Simulation summary

[r2SCAN] bismuth iron aluminum oxide (Bi2FeAlO6) [R-3], Co-on-Fe substitution, 1 of 4 replaced (remark: not the ground state): length of lattice vector a = 5.524 angstrom, lattice constant c = 13.14 angstrom, average nearest-neighbor distance at the 6-coordinate dopant site = 2.029 angstrom, change in cell volume per atom = -0.299 %
[r2SCAN] lanthanum copper palladium antimonide (LaCuPdSb2) [Cmme], In-on-Sb substitution (4-fold site), 1 of 12 replaced: length of lattice vector a = 6.543 angstrom, unit-cell edge length b = 6.550 angstrom, lattice constant c = 10.41 angstrom, average nearest-neighbor distance at the 4-coordinate dopant site = 2.668 angstrom, change in cell volume per atom = -0.420 %
[HSE06] ordered BeZn2S0.5Se2.5 [P3m1]: length of lattice vector a = 3.870 angstrom, lattice constant c = 19.03 angstrom
[r2SCAN] PtNi3Cu2Al4 intermetallic [P3m1]: length of lattice vector a = 4.012 angstrom, lattice constant c = 9.825 angstrom
[r2SCAN] C2SbSc3 [P63/mmc], Nb-on-Sc substitution (3-fold site), 1 of 18 replaced: length of lattice vector a = 3.368 angstrom, lattice constant c = 20.03 angstrom, average nearest-neighbor distance at the 3-coordinate dopant site = 2.060 angstrom, change in cell volume per atom = -1.291 %
[r2SCAN] lithium vanadium selenide (LiVSe2) [R3m], Mg-on-vanadium substitution, 1 of 7 replaced: length of lattice vector a = 3.597 angstrom, lattice constant c = 20.00 angstrom, average nearest-neighbor distance at the 6-coordinate dopant site = 2.716 angstrom, change in cell volume per atom = 10.15 %
[r2SCAN] barium lanthanum oxide (Ba5LaO6) [C2/m]: length of lattice vector a = 6.699 angstrom, unit-cell edge length b = 11.60 angstrom, lattice constant c = 6.679 angstrom
[r2SCAN] Sn2SiGe3 [P1], Sb substituting for Ge (site 3 of 6), 1 in 12: length of lattice vector a = 4.239 angstrom, unit-cell edge length b = 7.360 angstrom, lattice constant c = 11.19 angstrom, average nearest-neighbor distance at the 4-coordinate dopant site = 2.716 angstrom, change in cell volume per atom = 3.109 %
[r2SCAN] SrZrPd2 [P4/mmm]: length of lattice vector a = 3.441 angstrom, lattice constant c = 7.454 angstrom
[r2SCAN] Pt5Sn intermetallic [Cmmm]: length of lattice vector a = 4.025 angstrom, unit-cell edge length b = 11.88 angstrom, lattice constant c = 4.002 angstrom, calculated density = 18.98 g cm⁻³, average nearest-neighbor distance ⟨d_NN⟩ = 2.796 angstrom, shortest interatomic contact = 2.795 angstrom
[PBEsol] indium telluride (In2Te), thin film exposing the (100) face, ~9 Å thick: length of lattice vector a = 6.277 angstrom, unit-cell edge length b = 12.95 angstrom, average nearest-neighbor distance ⟨d_NN⟩ = 2.977 angstrom, vertical height h between the lowest and highest atoms = 6.737 angstrom
[r2SCAN] Sr2CaLaIr intermetallic [P4/mmm]: length of lattice vector a = 6.067 angstrom, lattice constant c = 5.507 angstrom
[PBEsol] indium gallium aluminum arsenide (In3Ga2AlAs6) [Pm], Er-on-Al substitution, 1 of 4 replaced: length of lattice vector a = 7.205 angstrom, unit-cell edge length b = 4.190 angstrom, lattice constant c = 10.27 angstrom, average nearest-neighbor distance at the 4-coordinate dopant site = 2.743 angstrom, change in cell volume per atom = 1.599 %
[r2SCAN] Nb11Mo intermetallic [Cmmm]: length of lattice vector a = 4.639 angstrom, unit-cell edge length b = 14.01 angstrom, lattice constant c = 6.566 angstrom, calculated density = 8.700 g cm⁻³, average nearest-neighbor distance ⟨d_NN⟩ = 2.824 angstrom, shortest interatomic contact = 2.808 angstrom
[r2SCAN] Sc2Ir intermetallic [Fd-3m], Co-on-Ir substitution, 1 of 8 replaced: length of lattice vector a = 12.24 angstrom, average nearest-neighbor distance at the 12-coordinate dopant site = 2.919 angstrom, change in cell volume per atom = -0.901 %
[PBEsol] SrMgLaIn intermetallic [F-43m]: length of lattice vector a = 7.927 angstrom